[LAK on r²SCAN geometries] InGaZnO4 in a low-density amorphous state at 4.75 g/cm³, O atom (bonded to 4 Zn; 2.94 Å from the defect) at an O vacancy (charge +2; the missing O was bonded to 1 In, 1 Ga and 1 Zn; nearest metals Zn at 2.0 Å, In at 2.3 Å, Ga at 2.9 Å, Zn at 3.2 Å and Ga at 3.3 Å) (remark: such values missed their lab check; a learned potential made the glass): C_Q (e²qQ/h) of ¹⁷O = 2.45 MHz